DFT results

The etch step (*N)2(*NH)Si(NH2) + HF(g) + HF(g) → (*N)(*NH)SiF(NH2) + *NH + HF(g) (HF breaking the Si-N back bond (to *N), with a second HF as the proton's relay) on a-Si3N4 surface at coverages of 4.3 nm⁻² for NH2 and 4.3 nm⁻² for NH (reaction site: Si, initial bonds to N: 1.71, 1.71, 1.81 and 1.85 Å, bond broken: 1.81 Å, cell area: 1.16 nm²) was studied in transition-state theory on RPBE//r2SCAN+rVV10 (remark: r2SCAN+rVV10 missed its lab check on barriers; a higher saddle may lie on the way; a lower adsorbed state, with the proton already passed, may exist; a proton is already shared or passed in the adsorbed state; its edge-sharing tetrahedra may be unusually reactive; one patch of a glass that a learned potential made; one site of one small amorphous model; the surface is metastable, as it has a lower form), where its decadic logarithm of the barrier-crossing rate constant in s⁻¹ from the adsorbed state at 25 °C equals -15.2, its decadic logarithm of the barrier-crossing rate constant in s⁻¹ from the adsorbed state at 250 °C equals -3.3 and its decadic logarithm of the barrier-crossing rate constant in s⁻¹ from the adsorbed state at 600 °C equals 3.0.